Computed values

MoWS₃Se (P2/m), atomically thin sheet, 1L | rVV10 (remark: doubtful) | directional harmonic mean hole mass ⟨1/mh*⟩⁻¹ 0.534 m_0
HfSe₂ (hafnium diselenide) (Pca2₁) | PBEsol | directional harmonic mean hole mass ⟨1/mh*⟩⁻¹ 0.247 m_0
RaBa₃Te₄ (Pm3̄m) | PBEsol | directional harmonic mean hole mass ⟨1/mh*⟩⁻¹ 0.365 m_0 | G_VRH 17.30 GPa | Young's modulus E in the Hill approximation 43.89 GPa | highest Γ-point phonon frequency of the simulation cell 101.2 cm^-1 | formation energy referenced to the Fm3̄m phases of RaTe and BaTe 5.623 meV per atom | νH 0.268
Ag3ScAl2O6 (C2/m) | LDA (remark: doubtful) | directional harmonic mean hole mass ⟨1/mh*⟩⁻¹ 2.455 m_0
Ca₁₀N₄Se₃S (P1) | vdW-DF3-opt2 (remark: doubtful) | directional harmonic mean hole mass ⟨1/mh*⟩⁻¹ 0.607 m_0
Pt₃MnO₈ (R3̄m) | rVV10 (remark: not the ground state) | directional harmonic mean hole mass ⟨1/mh*⟩⁻¹ 5.139 m_0 | largest local spin magnetic moment μ_spin 2.817 μB
Sn6B3O9Br2Cl (R3) | MGGAC | directional harmonic mean hole mass ⟨1/mh*⟩⁻¹ 1.002 m_0
NbSe₂IBr (P1̄), atomically thin sheet, 1L | LDA | directional harmonic mean hole mass ⟨1/mh*⟩⁻¹ 1.337 m_0
CuC₄N₂H₄Cl₂ (C2/m), atomically thin sheet, 1L | rVV10 | directional harmonic mean hole mass ⟨1/mh*⟩⁻¹ 1.746 m_0 | largest local spin magnetic moment μ_spin 0.544 μB
RhCo₃Te₄Br₄ (R3m) | HLE17 | directional harmonic mean hole mass ⟨1/mh*⟩⁻¹ 1.529 m_0
MgSrBaAs₂ (Cmc2₁) | PBEsol | directional harmonic mean hole mass ⟨1/mh*⟩⁻¹ 0.340 m_0 | G_VRH 25.04 GPa | Young's modulus E in the Hill approximation 62.16 GPa | νH 0.241 | longitudinal wave speed cL in a polycrystal 4.050 km/s
SrCa2V2O8 (C2/m) | HSE06 (remark: doubtful: two programs disagree under PBEsol) | directional harmonic mean hole mass ⟨1/mh*⟩⁻¹ 2.538 m_0